First-principles data

Q: What does r2SCAN meta-GGA give for K2TlPuO6 in Fm-3m?
A: The average electron effective mass is 1.10 m_0.

Q: What does r²SCAN+rVV10 give for KF·4H2O in P2_1/c?
A: The average electron effective mass is 0.58 m_0.

Q: What does r²SCAN+rVV10 give for Cs3Sc2NpTe6 in C2/m?
A: The average electron effective mass is 0.66 m_0.

Q: What does r2SCAN meta-GGA give for AgCrHfS4 in P2/m?
A: The average electron effective mass is 0.67 m_0.

Task: estimate the r2SCAN meta-GGA result for RhAsTe in Pca2_1.
Answer: average electron effective mass 1.30 m_0

Task: estimate the r2SCAN meta-GGA result for LiAc2HS3 in Immm.
Answer: average electron effective mass 0.51 m_0

Q: What does r2SCAN meta-GGA give for TlAgF2 in Amm2?
A: The average electron effective mass is 0.45 m_0.

Q: What does r2SCAN meta-GGA give for KLiBe2F6 in C2/c?
A: The average electron effective mass is 0.63 m_0.

Task: estimate the r²SCAN+rVV10 result for K5NaBr6 in C2/m.
Answer: average electron effective mass 0.38 m_0

Task: estimate the r2SCAN meta-GGA result for K2PtO3 in P6_3/mcm.
Answer: average electron effective mass 2.70 m_0

Q: What does r2SCAN meta-GGA give for Na2CmF6 in P-3?
A: The average electron effective mass is 8.10 m_0.

Q: What does r²SCAN+rVV10 give for GaSI in Pca2_1?
A: The average electron effective mass is 0.52 m_0.